DFT results

Formula	System	Theory	Remark	N_s↑ − N_s↓ in the atom's PAW sphere [electrons]	Atomic p spin population (PAW sphere) [electrons]	Atomic d spin population ρ_d within the PAW radius [electrons]
amorphous InGaZnO4	Zn atom (neighbours O at 1.99, 2.01 and 2.01 Å; nearest metal Zn at 2.65 Å; 1.86 Å from the defect) with the most spin in its sphere at an O vacancy (charge +1; the missing O was bonded to 1 Ga and 3 Zn; nearest metals Zn at 1.8 Å, Zn at 1.9 Å, Zn at 2.6 Å, Ga at 3.0 Å and In at 3.4 Å)	r²SCAN	a learned potential made the glass; this form is never the stable one in HSE06	0.079	0.061	-0.004